DFT results

## H/Si(111) (initially one H atop each surface Si) with 0.9 × 10¹⁴ cm⁻² of added HCl, recoil ejection of H from the surface, kick along the outward normal to the H atom, which has 1 H-Si bond to the surface and is outermost, 1.15 nm² cell at 0 K
r2SCAN molecular dynamics results
remark: this method missed its lab check on differences between elements' cohesive energies
threshold recoil energy: 3.50 eV
ratio of the threshold recoil energy to the frozen-atom removal energy: 1.01

## initially bare amorphous HfO2, then modified (O replaced by 2 F: 0.8 per nm²), recoil ejection of F from the surface, kick along the outward normal to the F atom, which has 2 F-Hf bonds to the surface and lies 0.57 Å below the highest atom, 1.19 nm² cell at 0 K
r2SCAN molecular dynamics results
remark: not checked against measurements; the fragment may still share charge with the slab where its flight was stopped; a learned potential made the glass
threshold recoil energy: 9.08 eV
ratio of the threshold recoil energy to the frozen-atom removal energy: 1.22

## Si$_{0.5}$Ge$_{0.5}$(100)-(2×1) fully H-terminated on the dimers, with 4.9 F per nm² on former H sites, recoil ejection of SiF2 from the surface, kick along the outward normal to the group SiF2 as a whole, which has 2 Si-Si bonds to the surface and whose Si lies 3.01 Å below the highest atom, 1.22 nm² cell at 0 K
r2SCAN molecular dynamics results
remark: not checked against measurements; the threshold for a recoil of one of its atoms alone could be quite different
threshold recoil energy: 5.36 eV
ratio of the threshold recoil energy to the frozen-atom removal energy: 1.44

## initially clean Cu(110) with 11.2 Cl atoms added per nm², recoil ejection of Cl from the surface, kick along the outward normal to the Cl atom, which has 2 Cl-Cu bonds to the surface and is outermost, 0.72 nm² cell at 0 K
r2SCAN molecular dynamics results
remark: this method missed its lab check on differences between elements' cohesive energies
threshold recoil energy: 4.61 eV
ratio of the threshold recoil energy to the frozen-atom removal energy: 1.31

## β-Si$_{3}$N$_{4}$(0001) functionalized with 6.0 NH$_{2}$ and 6.0 NH per nm² and then modified by adding 1.3 HF per nm², recoil ejection of H from the surface, kick along the outward normal to the H atom and not to its ligands, which has 1 H-F bond to the surface or its ligands and lies 1.54 Å below the highest atom, 1.50 nm² cell at 0 K
r2SCAN molecular dynamics results
remark: not checked against measurements; it passes close to another atom; a weaker kick sends it skimming sideways, and might free it in the end
threshold recoil energy: 6.85 eV
ratio of the threshold recoil energy to the frozen-atom removal energy: 1.26

## initially clean α-Al$_{2}$O$_{3}$(0001) after substitution of O by 2 F (5.1 nm⁻²), recoil ejection of AlF from the surface, kick along the outward normal to the group AlF as a whole, which has 2 Al-O and 2 Al-F bonds to the surface and whose Al lies 1.15 Å below the highest atom, 1.37 nm² cell at 0 K
r2SCAN molecular dynamics results
remark: not checked against measurements; may be off, as the trajectory didn't conserve energy well; the threshold for a recoil of one of its atoms alone could be quite different
threshold recoil energy (at which the Al leaves as AlF3): 7.46 eV

## initially bare Al(100), then modified (added F: 6.3 per nm²), recoil ejection of F from the surface, kick along the outward normal to the F atom, which has 1 F-Al bond to the surface and is outermost, 1.27 nm² cell at 0 K
r2SCAN molecular dynamics results
remark: this method missed its lab check on differences between elements' cohesive energies
threshold recoil energy: 8.03 eV
ratio of the threshold recoil energy to the frozen-atom removal energy: 1.12

## initially clean Ge(100)-p(2×2) (asymmetric dimers) with 3.1 HCl/nm² added, recoil ejection of H from the surface, kick along the outward normal to the H atom, which has 1 H-Ge bond to the surface and lies 0.52 Å below the highest atom, 1.28 nm² cell at 0 K
r2SCAN molecular dynamics results
remark: this method missed its lab check on differences between elements' cohesive energies
threshold recoil energy: 3.24 eV
ratio of the threshold recoil energy to the frozen-atom removal energy: 1.02